Ti6Ru6AsP5 (space group P-62m)
functional: r²SCAN+rVV10
average volume per atom: 13.8 Å3/atom